DFT results

compound, system, method, remark, result
clean GaN(10-10), "ordered monolayer of the phosphonic acid C6H6F9O3P (R-PO(OH)2 → RPO3H* + H*, R = 1H,1H,2H,2H-perfluorohexyl, H* on a surface anion)", r2SCAN+rVV10 on rev-vdW-DF2 geometries, "this kind of calculation missed its lab check; at one density or more, protons moved, so the layer isn't quite the equation's product", "surface coverage that minimizes the energy per molecule (out of 2.03, 2.43 and 3.04) 2.03 molecules/nm²"
bare TiN(100), "ordered monolayer of the alkyne C20H38 (R-C≡CH → RCC* + ½ H2, R = octadecyl)", r2SCAN+rVV10 on rev-vdW-DF2 geometries, this kind of calculation missed its lab check, "surface coverage that minimizes the energy per molecule (out of 3.2, 3.74 and 4.48) 3.20 molecules/nm²"
bare RuAl(110), "ordered monolayer of the thiol C18H38S (R-SH → RS* + ½ H2, R = octadecyl)", r2SCAN+rVV10 on rev-vdW-DF2 geometries, this kind of calculation missed its lab check; r2SCAN+rVV10's magnetism here may be an artefact, "surface coverage that minimizes the energy per molecule (out of 3.19, 3.99 and 5.32) 3.99 molecules/nm²"
bare ZrN(100), "ordered monolayer of the thiol C10H5F17S (R-SH → RS* + ½ H2, R = 1H,1H,2H,2H-perfluorodecyl)", rev-vdW-DF2, this kind of calculation missed its lab check, "surface coverage that minimizes the energy per molecule (out of 2.73, 3.18 and 3.82) 2.73 molecules/nm²"
"bare tetragonal SrTiO3(001), TiO2-ended", "ordered monolayer of the alcohol C4H10O (R-OH → RO* + H*, R = butyl, H* on a surface anion)", rev-vdW-DF2, "this kind of calculation missed its lab check; at one density or more, protons moved, so the layer isn't quite the equation's product", "surface coverage giving the lowest energy per molecule, out of 3.3 and 4.95 3.30 molecules/nm²"
bare rutile SnO2(110), "ordered monolayer of the phosphonic acid C10H6F17O3P (R-PO(OH)2 → RPO3H* + H*, R = 1H,1H,2H,2H-perfluorodecyl, H* on a surface anion)", rev-vdW-DF2, "this kind of calculation missed its lab check; sensitive to the slab's thickness; at one density or more, a proton has passed between the heads, so the equation gives their average form; at one density or more, protons moved, so the layer isn't quite the equation's product", "surface coverage that minimizes the energy per molecule (out of 1.86, 2.33 and 3.11) 1.86 molecules/nm²"
clean AlN(10-10), "ordered monolayer of the thiol C11H25NS (R-SH → RS* + H*, R = 11-aminoundecyl, H* on a surface anion)", BEEF-vdW on rev-vdW-DF2 geometries, this kind of calculation missed its lab check, "surface coverage that minimizes the energy per molecule (out of 2.59, 3.24 and 4.32) 3.24 molecules/nm²"
pristine Pt(111), "ordered monolayer of the phosphonic acid C11H26NO3P (R-PO(OH)2 → RPO3H* + ½ H2, R = 11-aminoundecyl)", r2SCAN+rVV10 on rev-vdW-DF2 geometries, "this kind of calculation missed its lab check; at one density or more, includes a rearrangement of the surface", "surface coverage that minimizes the energy per molecule (out of 3.75, 4.28 and 5) 5.00 molecules/nm²"
bare rutile GeO2(110), "ordered monolayer of the thiol C4H10S (R-SH → RS* + H*, R = butyl, H* on a surface anion)", optB88-vdW on rev-vdW-DF2 geometries, "this kind of calculation missed its lab check; sensitive to the slab's thickness; at one density or more, not every molecule is bonded to the surface; at one density or more, protons moved, so the layer isn't quite the equation's product", "surface coverage that minimizes the energy per molecule (out of 2.8, 3.74 and 4.2) 2.80 molecules/nm²"
hydroxylated monoclinic-phase HfO2 (-111) bearing 2.3/nm² terminal OH and 2.3/nm² bridging OH, "ordered monolayer of the silanetriol C8H20O3Si (O-H* + R-Si(OH)3 → O-Si(OH)2R* + H2O, R = octyl)", r2SCAN+rVV10 on rev-vdW-DF2 geometries, "this kind of calculation missed its lab check; the silanes aren't cross-linked; at one density or more, protons moved, so the layer isn't quite the equation's product; at one density or more, includes a rearrangement of the surface", "surface coverage giving the lowest energy per molecule, out of 2.29 and 4.58 2.29 molecules/nm²"
clean NiAl(110), "ordered monolayer of the alcohol C8H18O (R-OH → RO* + ½ H2, R = octyl)", rev-vdW-DF2, this kind of calculation missed its lab check, "surface coverage giving the lowest energy per molecule, out of 3.46 and 4.33 4.33 molecules/nm²"
bare Al(111), "ordered monolayer of the amine C4H11N (R-NH2 → RNH2*, R = butyl)", BEEF-vdW on rev-vdW-DF2 geometries, this kind of calculation missed its lab check, "surface coverage that minimizes the energy per molecule (out of 3.63, 4.15 and 4.84) 3.63 molecules/nm²"
pristine Ni(111), "ordered monolayer of the amine C6H7N (R-NH2 → RNH2*, R = phenyl)", rev-vdW-DF2, this kind of calculation missed its lab check, "surface coverage that minimizes the energy per molecule (out of 3.21, 3.85 and 4.81) 3.21 molecules/nm²"
pristine W(110), "ordered monolayer of the carboxylic acid C13H26O2 (R-COOH → RCOO* + ½ H2, R = dodecyl)", BEEF-vdW on rev-vdW-DF2 geometries, "this kind of calculation missed its lab check; at one density or more, a carboxylate has bent over, and binds through its carbon too; at one density or more, a packing with broken molecules is lower, so the layer may not last", "surface coverage that minimizes the energy per molecule (out of 3.54, 4.04 and 4.72) 4.04 molecules/nm²"
bare β-Mo2N(001), "ordered monolayer of the carboxylic acid C5H10O2 (R-COOH → RCOO* + ½ H2, R = butyl)", optB88-vdW on rev-vdW-DF2 geometries, this kind of calculation missed its lab check; r2SCAN+rVV10's magnetism here may be an artefact, "surface coverage giving the lowest energy per molecule, out of 3.69 and 5.54 3.69 molecules/nm²"
pristine Ta(110), "ordered monolayer of the thiol C18H38S (R-SH → RS* + ½ H2, R = octadecyl)", optB88-vdW on rev-vdW-DF2 geometries, this kind of calculation missed its lab check, "surface coverage that minimizes the energy per molecule (out of 3.72, 4.35 and 5.21) 3.72 molecules/nm²"
pristine Au(111), "ordered monolayer of the sulfonic acid C18H38O3S (R-SO3H → RSO3* + ½ H2, R = octadecyl)", r2SCAN+rVV10 on rev-vdW-DF2 geometries, this kind of calculation missed its lab check; without the herringbone reconstruction, "surface coverage that minimizes the energy per molecule (out of 3.43, 3.92 and 4.58) 4.58 molecules/nm²"
pristine (10-10) surface of wurtzite ZnO, "ordered monolayer of the alcohol C4H10O (R-OH → RO* + H*, R = butyl, H* on a surface anion)", optB88-vdW on rev-vdW-DF2 geometries, "this kind of calculation missed its lab check; at one density or more, protons moved, so the layer isn't quite the equation's product", "surface coverage that minimizes the energy per molecule (out of 2.98, 3.98 and 4.47) 3.98 molecules/nm²"
bare Cu(100), "ordered monolayer of the carboxylic acid C7HF5O2 (R-COOH → RCOO* + ½ H2, R = pentafluorophenyl)", r2SCAN+rVV10 on rev-vdW-DF2 geometries, this kind of calculation missed its lab check, "surface coverage that minimizes the energy per molecule (out of 2.63, 3.16 and 3.94) 3.16 molecules/nm²"
(0001) face of α-quartz (SiO2) carrying 9.7 geminal silanol groups per square nanometre, "ordered monolayer of the silanetriol C6H3F5O3Si (O-H* + R-Si(OH)3 → O-Si(OH)2R* + H2O, R = pentafluorophenyl)", rev-vdW-DF2, "this kind of calculation missed its lab check; the silanes aren't cross-linked; at one density or more, includes a rearrangement of the surface", "surface coverage giving the lowest energy per molecule, out of 2.44 and 3.25 2.44 molecules/nm²"
bare anatase TiO2(101) slab, "ordered monolayer of the phosphonic acid C12H24F3O3P (R-PO(OH)2 → RPO3H* + H*, R = 12,12,12-trifluorododecyl, H* on a surface anion)", BEEF-vdW on rev-vdW-DF2 geometries, "this kind of calculation missed its lab check; at one density or more, protons moved, so the layer isn't quite the equation's product", "surface coverage that minimizes the energy per molecule (out of 2.58, 3.45 and 3.88) 2.58 molecules/nm²"
pristine Rh(111), "ordered monolayer of the carboxylic acid C12H24O2 (R-COOH → RCOO* + ½ H2, R = undecyl)", rev-vdW-DF2, this kind of calculation missed its lab check, "surface coverage that minimizes the energy per molecule (out of 4.02, 4.6 and 5.36) 4.02 molecules/nm²"
bare (0001) surface of α-Al2O3, "ordered monolayer of the carboxylic acid C8H8O2 (R-COOH → RCOO* + H*, R = benzyl, H* on a surface anion)", optB88-vdW on rev-vdW-DF2 geometries, "this kind of calculation missed its lab check; at one density or more, includes a rearrangement of the surface", "surface coverage that minimizes the energy per molecule (out of 2.56, 3.41 and 5.11) 2.56 molecules/nm²"